DFT results

adsorbed SiBr2Cl on Si-terminated C54-TiSi2(111) was studied in rev-vdW-DF2, where its minimum bond length from adsorbed-species silicon to surface titanium equals 2.59 Å, its nearest-neighbour distance from adsorbate Si to surface Si equals 2.87 Å, its Cl–Si bond distance in the adsorbate equals 2.12 Å and its longest Si–Br bond in the adsorbed species equals 2.34 Å.
Within rev-vdW-DF2, SiBr2CH3 adsorbed on Si-terminated TiSi(210) (axes b < c < a) is found to have a minimum bond length from adsorbed-species silicon to surface titanium of 2.50 Å, a minimum bond length from adsorbed-species bromine to surface titanium of 2.65 Å, a C–H bond distance in the adsorbate of 1.10 Å, a C–Si bond distance in the adsorbate of 1.89 Å and a longest Si–Br bond in the adsorbed species of 2.49 Å.
Within rev-vdW-DF2, SiH3 on Si/Ti-terminated Ti5Si3(0001) (remark: the program warned about an electronic state) is found to have a minimum bond length from adsorbed-species silicon to surface titanium of 2.55 Å, a minimum bond length from adsorbed-species hydrogen to surface titanium of 2.01 Å and a longest Si–H bond in the adsorbed species of 1.58 Å.